corundum-type Rh2O3: calculated and measured properties

Band gap
- lab: 1.22 eV (optical gap, Rh2O3-I, corundum, indirect, weak transition near 830 nm, reflectance)
- lab: 1.4 eV (I)
- calculated, vdW-DF2: 0.56 eV
- calculated, DFT (LDA): 0.64 eV
- calculated, PBE0: 3.33 eV
- calculated, QSGW with the vertex, on the r2SCAN structure: 2.11 eV
- calculated, B3LYP, on the r2SCAN structure: 2.82 eV
- calculated, B3LYP: 2.75 eV
- calculated, DFT-PBE: 0.57 eV
- calculated, BLYP: 0.55 eV
- calculated, HSE06@PBE: 1.97 eV
- calculated, evGW0: 1.76 eV
- calculated, hybrid DFT (HSE06): 2.53 eV
- calculated, DFT-PBEsol: 0.58 eV
- calculated, HLE17, on the r2SCAN structure: 1.00 eV
- calculated, DFT (r2SCAN): 0.98 eV

Density
- lab: 8.2 g/cm³ (hexagonal, 298 K)
- lab: 8.02 g/cm³ (I, corundum, 298 K, X-ray density)
- lab: 8.09 g/cm³ (corundum type)
- calculated, PBE0: 8.09 g/cm³
- calculated, r2SCAN+rVV10: 8.04 g/cm³
- calculated, DFT (r2SCAN): 7.97 g/cm³
- calculated, HSEsol: 8.3 g/cm³
- calculated, DFT-PBE: 7.738 g/cm³
- calculated, r2SCAN+U: 7.97 g/cm³
- calculated, r2SCAN+U+rVV10: 8.03 g/cm³
- calculated, hybrid DFT (HSE06): 8.1 g/cm³
- calculated, DFT-PBEsol: 7.956 g/cm³

Lattice constant c
- lab: 13.87 Å (corundum, low-temperature modification)
- lab: 13.853 Å (I, corundum, 298 K)
- lab: 13.83 Å (D5_1 type (corundum))
- calculated, HSE06+D3: 13.74 Å
- calculated, vdW-DF2: 14.27 Å
- calculated, hybrid DFT (HSE06): 13.85 Å
- calculated, revTPSS: 13.93 Å
- calculated, revPBE+D3: 13.89 Å
- calculated, RPBE: 14.16 Å
- calculated, PBE0: 13.84 Å
- calculated, DFT (r2SCAN): 13.89 Å
- calculated, rev-vdW-DF2: 13.88 Å
- calculated, r2SCAN0: 13.79 Å
- calculated, DFT (LDA): 13.68 Å
- calculated, DFT-PBEsol: 13.84 Å
- calculated, revPBE: 14.12 Å
- calculated, DFT-PBE: 14.03 Å